DFT results

* TaC (Fm-3m), Sb migration by the vacancy mechanism, on C's site, paired with a vacancy of C: r²SCAN Bader charge of Sb (in the lowest state) -0.79 e, magnetic moment of Sb (in the lowest state) 0 μB, relaxation volume (in the lowest state) 17.4 Å³, shortest Sb-Ta distance (in the lowest state) 2.54 Å, shortest Sb-C distance (in the lowest state) 3.03 Å
* TiAlN2 (I41/amd), Sb on N's site, an ordered alloy: r²SCAN Bader charge of Sb -1.56 e, magnetic moment of Sb 0 μB, relaxation volume 25.8 Å³, shortest Sb-Al distance 2.31 Å, shortest Sb-Ti distance 2.38 Å, shortest Sb-N distance 2.91 Å